Simulation summary

Formula & System & Theory & Remark & Median energy of its other sites above the most stable [eV] \\
\hline
excess chlorine atom in a-Ta$_4$N$_5$ & averaged over the simulated samples & r²SCAN on a learned potential's geometries & a learned potential made the glass; too high, as those sites weren't relaxed in DFT & 3.64 \\
excess nitrogen atom in a-WSi$_2$ & averaged over the simulated samples & r²SCAN on a learned potential's geometries & a learned potential made the glass; too high, as those sites weren't relaxed in DFT & 1.86 \\
excess nitrogen atom in a-WN & averaged over the simulated samples & r²SCAN on a learned potential's geometries & a learned potential made the glass; too high, as those sites weren't relaxed in DFT & 2.99 \\
an extra C atom in amorphous Ta36Si14N50 & mean over cells & r²SCAN on a learned potential's geometries & a learned potential made the glass; too high, as those sites weren't relaxed in DFT & 3.04 \\